We ran r²SCAN+rVV10 on a C atom (bonded to H and 2 C, and to 2 Ta of the surface; C-C 1.50 Å, C-surface Ta 2.37 to 2.45 Å) of intact adsorbed pyridine on clean (110) surface of tantalum (areal coverage of 0.81 per square nanometer) and found that its C-H bond distance is 1.09 Å and its z coordinate relative to the highest non-hydrogen atom of the slab without adsorbate is 1.9 Å.
We ran r²SCAN+rVV10 on a C atom (bonded to 3 H and C; one of 8 alike) of intact adsorbed Hf(OiPr)4 on am-SiO2 with a surface OH concentration of 4.1 per nm² (areal coverage of 0.34 per square nanometer) (remark: one small patch, and a learned potential made the glass; the surface is metastable, as it has a lower form; at best metastable, as a reacted form is lower) and found that its C-H bond distance is 1.09 Å, its C–C bond length is 1.52 Å and its z coordinate relative to the highest non-hydrogen atom of the slab without adsorbate is 2.4 Å.
We ran r²SCAN+rVV10 on a C atom (bonded to H and 2 C, and to 2 Mo of the surface; one of 2 alike) of intact adsorbed Ru(acac)3 on bare Mo(110) (coverage 0.65 per nm²) (remark: partly dissociated, with a bond stretched by over 18%; at best metastable, as a reacted form is lower) and found that its C-H bond distance is 1.09 Å, its shortest C–C bond length is 1.45 Å, its d_max(C–C) is 1.46 Å, its minimum adsorbate–substrate bond length d(C–Mo) is 2.52 Å, its maximum C–Mo bond distance to the substrate is 2.55 Å and its z coordinate relative to the highest non-hydrogen atom of the slab without adsorbate is 2.2 Å.
When a C atom (bonded to H, 2 C and Co; one of 5 alike) of intact adsorbed CoCp(CO)2 on AlN(10-10) (clean surface) (areal coverage of 1.08 per square nanometer) is calculated with r²SCAN+rVV10, the C-H bond distance is 1.08 Å, the shortest C–C bond length is 1.41 Å, the d_max(C–C) is 1.43 Å, the C-Co bond distance is 2.11 Å and the z coordinate relative to the highest non-hydrogen atom of the slab without adsorbate is 4.4 Å.
When a C atom (in C12H31MoN4; bonded to 3 H and N; C-N 1.47 Å; one of 2 alike) of reacted Mo(NtBu)2(NMe2)2 (turned into C12H31MoN4 (with H from the slab, on O)) on Si(100)-(2×1) with one OH and one H coadsorbed on each dimer in a non-alternating arrangement along the row (areal coverage of 0.42 per square nanometer) is calculated with r²SCAN+rVV10 (remark: the surface is metastable, as it has a lower form; other products may be lower), the C-H bond distance is 1.09 Å and the z coordinate relative to the highest non-hydrogen atom of the slab without adsorbate is 0.4 Å.
We ran r²SCAN+rVV10 on a C atom (in C9H21O3Ti; bonded to 3 H and C; one of 6 alike) of the adsorbed product of the step Si-H* + Ti(OiPr)4 → Si-Ti(OiPr)3* + iPrOH on H-terminated Si0.5Ge0.5(100)-(2×1) (one H per dimer atom) (areal coverage of 0.82 per square nanometer) (remark: one random arrangement of the alloy; the product may have lower forms) and found that its C-H bond distance is 1.09 Å, its C–C bond length is 1.52 Å and its z coordinate relative to the highest non-hydrogen atom of the slab without adsorbate is 4.1 Å.
When a C atom (bonded to H and 2 C) of intact adsorbed hexafluoroacetylacetone (enol) on fluorinated (001) surface of monoclinic HfO2 with a bridging F coverage of 7.6 nm⁻² (areal coverage of 0.95 per square nanometer) is calculated with r²SCAN+rVV10 (remark: one of several forms of this termination; the surface is metastable, as it has a lower form; at best metastable, as a reacted form is lower), the C-H bond distance is 1.08 Å, the shortest C–C bond length is 1.34 Å, the d_max(C–C) is 1.49 Å and the z coordinate relative to the highest non-hydrogen atom of the slab without adsorbate is 1.9 Å.
We ran r²SCAN+rVV10 on a C atom (bonded to H, N and 2 C; C-N 1.47 Å, C-C 1.54 Å) of intact adsorbed SiH3(NiPr2) on hydroxylated m-ZrO2(-111) at a bridging OH coverage of 4.5 nm⁻² (areal coverage of 0.75 per square nanometer) (remark: a bond of the surface opens) and found that its C-H bond distance is 1.10 Å and its z coordinate relative to the highest non-hydrogen atom of the slab without adsorbate is 1.6 Å.
When a C atom (in CH3; bonded to 3 H, and to Ga of the surface) of reacted Pt(MeCp)Me3 (split into C8H13Pt (on Ga and N) and CH3 (on Ga)) on GaN(10-10) (clean surface) (areal coverage of 1.01 per square nanometer) is calculated with r²SCAN+rVV10 (remark: other products may be lower), the C-H bond distance is 1.09 Å, the C–Ga bond length to the surface is 1.97 Å and the z coordinate relative to the highest non-hydrogen atom of the slab without adsorbate is 2.1 Å.
We ran r²SCAN+rVV10 on a C atom (in CH3AlCl; bonded to 3 H and Al) of reacted AlMe2Cl (split into CH3AlCl (on Cu and O) and CH3O (with O from the slab, with no bond to the surface)) on Cu2O(111) (clean surface) (areal coverage of 0.81 per square nanometer) (remark: another termination may be more stable; the surface is metastable, as it has a lower form; other products may be lower) and found that its C-H bond distance is 1.09 Å, its C-Al bond distance is 1.93 Å and its z coordinate relative to the highest non-hydrogen atom of the slab without adsorbate is 2.7 Å.
When a C atom (in C8H21N3Ta; bonded to 2 H, N and C; one of 2 alike) of the adsorbed product of the step N-Ta(NtBu)(NEt2)2* + NH3 → N-Ta(NtBu)(NH2)(NEt2)* + HNEt2 (earlier: Ta(NtBu)(NEt2)3 binds at N-H and loses NEt2 as HNEt2) on β-Si3N4 (0001) with surface densities of 6.0 nm⁻² for NH2 and 6.0 nm⁻² for NH (areal coverage of 0.67 per square nanometer) is calculated with r²SCAN+rVV10 (remark: the product may have lower forms), the C-H bond distance is 1.10 Å, the C-N bond distance is 1.45 Å, the C–C bond length is 1.52 Å and the z coordinate relative to the highest non-hydrogen atom of the slab without adsorbate is 3.2 Å.
We ran r²SCAN+rVV10 on a C atom (in C8H22N2Si; bonded to 3 H and C; C-C 1.53 Å) of reacted SiH2(NHtBu)2 (turned into C8H23N2Si (with H from the slab, on Ru)) on 1 ML H(fcc)/Ru(0001) (areal coverage of 0.63 per square nanometer) (remark: other products may be lower) and found that its C-H bond distance is 1.09 Å and its z coordinate relative to the highest non-hydrogen atom of the slab without adsorbate is 3.7 Å.
We ran r²SCAN+rVV10 on a C atom (bonded to H, O and 2 C; one of 4 alike) of intact adsorbed Hf(OiPr)4 on am-Al2O3 with a surface OH concentration of 7.2 per nm² (areal coverage of 0.45 per square nanometer) (remark: one small patch, and a learned potential made the glass; the surface is metastable, as it has a lower form) and found that its C-H bond distance is 1.10 Å, its C-O bond distance is 1.41 Å, its C–C bond length is 1.52 Å and its z coordinate relative to the highest non-hydrogen atom of the slab without adsorbate is 0.6 Å.
When a C atom (bonded to 3 H and Al; one of 3 alike) of intact adsorbed AlMe3 on (111) surface of TiN with a full NH overlayer where the next nitrogen layer would lie (areal coverage of 1.08 per square nanometer) is calculated with r²SCAN+rVV10 (remark: an idealized termination), the C-H bond distance is 1.10 Å, the C-Al bond distance is 2.00 Å and the z coordinate relative to the highest non-hydrogen atom of the slab without adsorbate is 2.9 Å.
We ran r²SCAN+rVV10 on a C atom (in CH3O3S; bonded to 3 H and S) of reacted MeSO3H (split into CH3O3S (on Ti) and H (on O)) on hydroxylated (001) surface of anatase TiO2 with 4.7 terminal OH groups per nm² (areal coverage of 0.78 per square nanometer) (remark: the real surface's full reconstruction is left out; other products may be lower) and found that its C-H bond distance is 1.09 Å, its C-S bond distance is 1.76 Å and its z coordinate relative to the highest non-hydrogen atom of the slab without adsorbate is 2.7 Å.
We ran r²SCAN+rVV10 on a C atom (bonded to H and 2 C, and to Rh of the surface; one of 3 alike) of intact adsorbed Ru(EtCp)2 on clean (111) surface of rhodium (areal coverage of 1.01 per square nanometer) (remark: partly dissociated, with a bond stretched by over 18%) and found that its C-H bond distance is 1.08 Å, its shortest C–C bond length is 1.43 Å, its d_max(C–C) is 1.49 Å, its C–Rh bond length to the surface is 2.13 Å and its z coordinate relative to the highest non-hydrogen atom of the slab without adsorbate is 2.1 Å.
We ran r²SCAN+rVV10 on a C atom (in CHO2; bonded to H and 2 O) of the adsorbed product of the step OH* + HCOOH → O2CH* + H2O on hydroxylated wurtzite ZnO(0001) with a bridging OH density of 5.6 × 10¹⁴ cm⁻² (areal coverage of 0.92 per square nanometer) (remark: the slab has an unscreened polarization field; the product may have lower forms) and found that its C-H bond distance is 1.11 Å, its shortest C-O bond distance is 1.25 Å, its d_max(C–O) is 1.26 Å and its z coordinate relative to the highest non-hydrogen atom of the slab without adsorbate is 1.2 Å.
We ran r²SCAN+rVV10 on a C atom (in C2H5S; bonded to 2 H, C and S) of reacted EtSH (split into C2H5S (on C) and H (on C)) on bare diamond(100), with symmetric dimers (2×1) (coverage 0.99 per nm²) (remark: other products may be lower) and found that its C-H bond distance is 1.09 Å, its C–C bond length is 1.52 Å, its C-S bond distance is 1.81 Å and its z coordinate relative to the highest non-hydrogen atom of the slab without adsorbate is 2.4 Å.
When a C atom (in C5H5; bonded to H and 2 C, and to Ti of the surface; one of 5 alike) of reacted TiCp(NMe2)3 (split into C6H18N3Ti (on Si and Ti) and C5H5 (on Ti)) on bare C54-TiSi2(001) (coverage 0.64 per nm²) is calculated with r²SCAN+rVV10 (remark: the thin slab distorts; the surface is metastable, as it has a lower form; other products may be lower), the C-H bond distance is 1.08 Å, the shortest C–C bond length is 1.41 Å, the d_max(C–C) is 1.42 Å, the C–Ti bond length to the surface is 2.42 Å and the z coordinate relative to the highest non-hydrogen atom of the slab without adsorbate is 2.5 Å.
We ran r²SCAN+rVV10 on a C atom (bonded to H and 2 C; one of 4 alike) of intact adsorbed benzotriazole on adsorbate-free (111) surface of CoSi2 with Si/Co/Si as its top three atomic layers (areal coverage of 0.91 per square nanometer) and found that its C-H bond distance is 1.08 Å, its C–C bond length is 1.39 Å and its z coordinate relative to the highest non-hydrogen atom of the slab without adsorbate is 3.7 Å.
We ran r²SCAN+rVV10 on a C atom (bonded to H and 2 C, and to W of the surface; C-C 1.49 to 1.50 Å, C-surface W 2.36 Å) of intact adsorbed RuCp2 on bare W(110) (coverage 0.88 per nm²) (remark: partly dissociated, with a bond stretched by over 18%) and found that its C-H bond distance is 1.09 Å and its z coordinate relative to the highest non-hydrogen atom of the slab without adsorbate is 2.0 Å.
We ran r²SCAN+rVV10 on a C atom (bonded to H, 2 C and Co; C-C 1.50 to 1.51 Å, C-Co 2.02 Å) of intact adsorbed CoCp2 on bare Ir(111) (coverage 0.98 per nm²) (remark: partly dissociated, with a bond stretched by over 18%; may be in another magnetic state) and found that its C-H bond distance is 1.10 Å and its z coordinate relative to the highest non-hydrogen atom of the slab without adsorbate is 2.6 Å.
When a C atom (bonded to 3 H and O) of intact adsorbed MeOH on clean β-Ga2O3(010) surface (areal coverage of 0.73 per square nanometer) is calculated with r²SCAN+rVV10 (remark: the surface is metastable, as it has a lower form), the C-H bond distance is 1.09 Å, the C-O bond distance is 1.44 Å and the z coordinate relative to the highest non-hydrogen atom of the slab without adsorbate is 2.5 Å.